First-principles data

Task: estimate the HISS result for O_i point defect near the interface of a-Al$_{2}$O$_{3}$ on a-SiO$_{2}$ (charge-dependent bonding (+1: 2 Al + 1 O, -2: 3 Al), 4.7 Å within a-Al$_{2}$O$_{3}$ from interface 1) (remark: one site in one model; includes a wider rearrangement of the stack; the defect moves or rebonds away from this site; not converged with the cell's size; its depth differs with its charge; the same calculation in HSE06 missed its lab check).
Answer: (0/-2) charge transition level above the VBM of amorphous Al$_{2}$O$_{3}$ 2.51 eV

Q: What does HSE give for an As vacancy near the Al$_{2}$O$_{3}$/cation-terminated In$_{0.5}$Ga$_{0.5}$As(001) interface (d = 4.9 Å from interface 1 on the In$_{0.5}$Ga$_{0.5}$As side, upper In$_{0.5}$Ga$_{0.5}$As (001) face with cation termination contacting Al$_{2}$O$_{3}$, 2×Ga + 2×In coordination) (remark: one site in one model; one charge is only metastable; includes a wider rearrangement of the stack; not converged with the cell's size; this method missed its lab check)?
A: The (+2/+1) charge transition level above the VBM of amorphous Al$_{2}$O$_{3}$ is 1.83 eV, the E$_{CBM}$(a-Al$_{2}$O$_{3}$) − ε(+2/+1) is 3.61 eV, the Fermi level position above the In$_{0.5}$Ga$_{0.5}$As VBM where the stable charge state changes between +1 and 0 is 0.84 eV, the E$_{C}$ − E$_{t}$ (+1/0, In$_{0.5}$Ga$_{0.5}$As) is -0.32 eV, the (+1/0) charge transition level above the VBM of amorphous Al$_{2}$O$_{3}$ is 3.23 eV and the E$_{CBM}$(a-Al$_{2}$O$_{3}$) − ε(+1/0) is 2.21 eV.